r2SCAN meta-GGA predicts that tetragonal ZnPdLaGe2 [I-4m2, No. 119] (+2% (110) biaxial strain) (remark: without LO-TO splitting) has a top optical phonon of 213 cm⁻¹.
TM gives monoclinic La2Ba2O2Se3 [C2/m, No. 12] (remark: doubtful) a hole mass (harmonic mean over directions) of 0.694 m_e.
SevenNet-0 (machine-learned potential) gives Zr2TaMo3 [P2/m] an energy of formation of -0.03 eV per atom.
HSE06 hybrid DFT predicts that trigonal ZnBeTe2 [P3m1, No. 156] (-2.25% (0001) biaxial strain, out-of-plane dimension fixed) has a calculated band gap of 2.39 eV.
PET-MAD-S 1.6+D3(BJ) (machine-learned potential) predicts that In7AlP8 [F-43m] has a shear modulus (Hill average) of 31.70 GPa, a Young's modulus (Hill average) of 82.31 GPa, an elastic constant C11 of 94.27 GPa, an elastic constant C12 of 54.93 GPa, an elastic constant C44 of 43.64 GPa and a Poisson's ratio (Hill average) of 0.298.
r2SCAN meta-GGA gives trigonal PtCoHf2Ge2 [P3m1, No. 156] an energy of formation of -0.75 eV per atom.
PBEsol+U+SOC predicts that trigonal La3As2Bi [P-3m1, No. 164] (same cell size and shape as Y3As2Bi) has a density of states within about 0.2 eV of the Fermi level of 0.281 states/eV per atom.
r2SCAN meta-GGA predicts that tetragonal TiGeO4 [I-4m2, No. 119] (-1% (001) biaxial strain) has a calculated band gap of 2.90 eV.
HSE06 hybrid DFT predicts that hexagonal LaKO2 [P63/mmc, No. 194] has a calculated band gap of 5.24 eV.
DFT (PBEsol) gives trigonal Al4In2N5P [P3m1, No. 156] an energy of formation of -0.69 eV per atom.
HSE06 hybrid DFT gives monoclinic PtS6F2 [C2/m, No. 12] a calculated smallest direct gap of 2.942 eV.
r2SCAN meta-GGA gives orthorhombic Si2GeP4 [Imma, No. 74] a calculated band gap of 0.00 eV.